Calculated properties

Compound; Space group; Case; Functional; Remark; Result
As4SiS8; F-43m; -; PBEsol; -; "wavenumber of the lowest-lying optical phonon at the Brillouin zone centre (negative if imaginary) 63.53 cm-1; relative permittivity εr (electronic contribution, averaged over directions) 11.33; mean long-wavelength refractive index 3.366; refractive index difference ne − no 0.000"
Rb₂LiBi; No. 63; +1% biaxial strain parallel to (001); PET-OMat-S (machine-learned potential); -; wavenumber of the lowest-lying optical phonon at the Brillouin zone centre (negative if imaginary) 35.06 cm-1
ZnTlAlSeTe₃; No. 1; -; r2SCAN; -; wavenumber of the lowest-lying optical phonon at the Brillouin zone centre (negative if imaginary) 49.94 cm-1
KNa₂AuSe₂; No. 58; -; N12; -; wavenumber of the lowest-lying optical phonon at the Brillouin zone centre (negative if imaginary) 37.98 cm-1
CTe₂; No. 205; -; rev-vdW-DF2; doubtful: the result may have an error that comes from the set-up or the analysis; wavenumber of the lowest-lying optical phonon at the Brillouin zone centre (negative if imaginary) -129.7 cm-1
Au3Cd2; I4/mmm; -; PBEsol; doubtful: it relaxed to a cell whose proportions differ from the given one's by over 8%; wavenumber of the lowest-lying optical phonon at the Brillouin zone centre (negative if imaginary) 50.62 cm-1
HfZrSnS6; P312; -; HSE06+D3(BJ); -; wavenumber of the lowest-lying optical phonon at the Brillouin zone centre (negative if imaginary) 49.19 cm-1
GaZrCN; No. 160; -; MACE-MPA-0 (machine-learned potential); -; wavenumber of the lowest-lying optical phonon at the Brillouin zone centre (negative if imaginary) 72.88 cm-1